Computed values

## C11H11NO6 in P-1
r2SCAN + spin-orbit coupling results
SOC-induced valence-band spin splitting: 0.00 meV
VB spin-splitting coefficient α: 0.00 eV Å
conduction-band spin splitting Δc: 0.00 meV
SOC-induced spin-splitting parameter α (conduction band): 0.00 eV Å

## SeS2 in P1
r2SCAN + spin-orbit coupling results
SOC-induced valence-band spin splitting: 41 meV
VB spin-splitting coefficient α: 0.21 eV Å
conduction-band spin splitting Δc: 0.00 meV
SOC-induced spin-splitting parameter α (conduction band): 0.11 eV Å

## C8 N8 Ni2 W1 in I4/mcm
r2SCAN + spin-orbit coupling results
SOC-induced valence-band spin splitting: 0.00 meV
VB spin-splitting coefficient α: 0.00 eV Å
conduction-band spin splitting Δc: 0.00 meV
SOC-induced spin-splitting parameter α (conduction band): 0.00 eV Å

## O8 Pd1 Sr1 V2 in P-3m1
r2SCAN + spin-orbit coupling results
SOC-induced valence-band spin splitting: 0.00 meV
VB spin-splitting coefficient α: 0.00 eV Å
conduction-band spin splitting Δc: 0.00 meV
SOC-induced spin-splitting parameter α (conduction band): 0.00 eV Å

## C₁₀H₁₀O₆ in P-1
r2SCAN + spin-orbit coupling results
SOC-induced valence-band spin splitting: 0.00 meV
VB spin-splitting coefficient α: 0.00 eV Å
conduction-band spin splitting Δc: 0.00 meV
SOC-induced spin-splitting parameter α (conduction band): 0.00 eV Å

## indium sulfide in P2₁/m
r2SCAN + spin-orbit coupling results
SOC-induced valence-band spin splitting: 0.00 meV
VB spin-splitting coefficient α: 0.00 eV Å
conduction-band spin splitting Δc: 0.00 meV
SOC-induced spin-splitting parameter α (conduction band): 0.00 eV Å

## Cu1 S3 Sc1 Sn1 in Cmc2₁
r2SCAN + spin-orbit coupling results
SOC-induced valence-band spin splitting: 0.00 meV
VB spin-splitting coefficient α: 0.07 eV Å
conduction-band spin splitting Δc: 0.00 meV

## N2 O2 S4 in P-1
r2SCAN + spin-orbit coupling results
SOC-induced valence-band spin splitting: 0.00 meV
VB spin-splitting coefficient α: 0.00 eV Å
conduction-band spin splitting Δc: 0.00 meV
SOC-induced spin-splitting parameter α (conduction band): 0.00 eV Å

## Bi1 Cr2 Na1 O8 in I-4m2
r2SCAN + spin-orbit coupling results
SOC-induced valence-band spin splitting: 0.00 meV
conduction-band spin splitting Δc: 8 meV

## Ag2 Hg1 S2 Se2 Sn1 in C2
r2SCAN + spin-orbit coupling results
SOC-induced valence-band spin splitting: 35 meV
VB spin-splitting coefficient α: 1.5 eV Å
conduction-band spin splitting Δc: 3 meV
SOC-induced spin-splitting parameter α (conduction band): 0.49 eV Å

## C₁₄H₁₅Cl₂N₃Zn in P-1
r2SCAN + spin-orbit coupling results
SOC-induced valence-band spin splitting: 0.00 meV
VB spin-splitting coefficient α: 0.00 eV Å
conduction-band spin splitting Δc: 0.00 meV
SOC-induced spin-splitting parameter α (conduction band): 0.00 eV Å

## C₆H₈I₄N₄Pb in C2/c
r2SCAN + spin-orbit coupling results
SOC-induced valence-band spin splitting: 0.00 meV
VB spin-splitting coefficient α: 0.00 eV Å
conduction-band spin splitting Δc: 0.00 meV
SOC-induced spin-splitting parameter α (conduction band): 0.00 eV Å